* α-quartz GeO2 (P3121), N on O's site next to P on Ge's site, charge 0, atom: N with 1 P at 1.54 Å and 1 Ge at 1.76 Å, part of the defect: r²SCAN Bader charge of N (ground state) -1.88 e
* clean (10-10)-oriented AlN surface, surface N atom (bonded to 3 Al, and to Si of the adsorbate; 0.2 Å above the adsorbate-free surface's top heavy atom; one of 2 alike) beside reacted Si2Cl6 (split into Cl4Si2 (on Al and N) and 2 × Cl (on Al)), θ = 1.08 nm⁻²: r²SCAN on r²SCAN+rVV10 geometries (remark: other products may be lower) Bader charge of N (ground state) -2.35 e, Bader charge of N (with the core hole, counting its charge) -1.77 e
* amorphous HfO2 with 6.7 OH per nm², N atom (bonded to 2 C and Al, and to Hf of the surface) of intact adsorbed Al(NMe2)3, coverage 0.84 per nm²: r²SCAN on r²SCAN+rVV10 geometries (remark: one small patch, and a learned potential made the glass; at best metastable, as a reacted form is lower) Bader charge of N (ground state) -1.41 e, Bader charge of N (with the core hole, counting its charge) -1.27 e, adsorbate's gain of Bader electrons with the core hole (which overstates the charge transfer) 0.16
* GaN (gallium mononitride), Al_Ga–Be_i complex, net charge +2 e: r²SCAN Bader charge of N (mean over 2 atoms 1.4 Å from the defect's centre) -2.01 e, Bader charge of N (one atom 2.5 Å from the defect's centre) -1.83 e, Bader charge of N (mean over 2 atoms 2.7 Å from the defect's centre) -1.84 e, Bader charge of Ga (mean over 2 atoms 2.7 Å from the defect's centre) 1.58 e, Bader charge of Ga (mean over 2 atoms 2.8 Å from the defect's centre) 1.59 e, Bader charge of N (one atom 3.0 Å from the defect's centre) -1.61 e
* rhombohedral LaAlO3 (R-3c), Hf on Al's site next to N on O's site, charge +2, atom: N with 1 O at 1.55 Å, 1 Al at 1.91 Å, 1 Hf at 2.13 Å and 4 La at 2.48 to 3.31 Å, part of the defect: r²SCAN Bader charge of N (ground state) -1.14 e
* bare Cu(100), N atom (in H3N2; bonded to 2 H and N, and to Cu of the surface) of the adsorbed product of the step N2H4 → NHNH2* + H* (N2H4 dissociates at a bond to H), coverage 0.99 per nm²: r²SCAN on r²SCAN+rVV10 geometries (remark: the product may have lower forms) Bader charge of N (ground state) -0.81 e, Bader charge of N (with the core hole, counting its charge) -0.99 e, adsorbate's gain of Bader electrons with the core hole (which overstates the charge transfer) 0.54
* amorphous SiO2 with 4.1 F per nm², N atom (bonded to 2 C and Hf; one of 3 alike) of intact adsorbed Hf(NEtMe)4, coverage 0.69 per nm²: r²SCAN on r²SCAN+rVV10 geometries (remark: one small patch, and a learned potential made the glass; the surface is metastable, as it has a lower form) Bader charge of N (ground state) -1.30 e, Bader charge of N (with the core hole, counting its charge) -1.20 e, adsorbate's gain of Bader electrons with the core hole (which overstates the charge transfer) 0.08, range of the initial-state N 1s shifts over the like atoms (highest less lowest) 0.24 eV
* amorphous Si3N4 with 4.3 F and 4.3 NH per nm², N atom (bonded to 3 H, and to Si of the surface; donating an H bond to N) of intact adsorbed NH3, coverage 0.86 per nm²: r²SCAN on r²SCAN+rVV10 geometries (remark: one small patch, and a learned potential made the glass; the surface is metastable, as it has a lower form) Bader charge of N (ground state) -1.38 e, Bader charge of N (with the core hole, counting its charge) -1.39 e, adsorbate's gain of Bader electrons with the core hole (which overstates the charge transfer) 0.19
* bare Ir(111) slab, N atom (bonded to 2 C and Hf, and to Ir of the surface; one of 2 alike) of intact adsorbed HfCp(NMe2)3, θ = 0.98 nm⁻²: r²SCAN on r²SCAN+rVV10 geometries (remark: partly dissociated, with a bond stretched by over 18%) Bader charge of N (ground state) -1.15 e, Bader charge of N (with the core hole, counting its charge) -1.16 e, adsorbate's gain of Bader electrons with the core hole (which overstates the charge transfer) 0.73, range of the initial-state N 1s shifts over the like atoms (highest less lowest) 0.08 eV
* sapphire (aluminum(III) oxide), Ga_Al–N_O complex, charge +3, atom: N with 2 O at 1.49 to 1.51 Å and 3 Al at 2.09 to 2.28 Å, part of the defect: r²SCAN Bader charge of N (ground state) -0.45 e
* distorted cubic TaN(100) without adsorbates, N atom (bonded to 3 C, and to Ta of the surface) of intact adsorbed NMe3, θ = 0.65 nm⁻²: r²SCAN on r²SCAN+rVV10 geometries (remark: the thin slab distorts; the surface is metastable, as it has a lower form) Bader charge of N (ground state) -1.13 e
* clean (100)-oriented TiN surface, surface N atom (bonded to 5 Ti, and to Mg of the adsorbate; 0.1 Å above the adsorbate-free surface's top heavy atom) beside intact adsorbed MgCp2, θ = 0.86 nm⁻²: r²SCAN on r²SCAN+rVV10 geometries (remark: partly dissociated, with a bond stretched by over 18%) Bader charge of N (ground state) -1.98 e, Bader charge of N (with the core hole, counting its charge) -1.62 e
* Si(100)-(2×1), with one F on each dimer atom, N atom (in C9H17HfN2; bonded to 2 C and Hf; one of 2 alike) of reacted HfCp(NMe2)3 (split into C9H17FHfN2 (with F from the slab, with no bond to the surface) and C2H6N (on Si)), coverage 0.85 per nm²: r²SCAN on r²SCAN+rVV10 geometries (remark: other products may be lower) Bader charge of N (ground state) -1.30 e, Bader charge of N (with the core hole, counting its charge) -1.20 e, adsorbate's gain of Bader electrons with the core hole (which overstates the charge transfer) 0.13, range of the initial-state N 1s shifts over the like atoms (highest less lowest) 0.19 eV
* a-Si2N2O carrying 1.7 NH2, 3.4 OH and 3.4 NH groups per square nanometre, surface N atom (bonded to 2 H and Si, and to C of the adsorbate; donating an H bond to N; 0.6 Å below the adsorbate-free surface's top heavy atom) beside intact adsorbed acetone, θ = 0.85 nm⁻²: r²SCAN on r²SCAN+rVV10 geometries (remark: one small patch, and a learned potential made the glass; the surface is metastable, as it has a lower form) Bader charge of N (ground state) -1.33 e, Bader charge of N (with the core hole, counting its charge) -1.36 e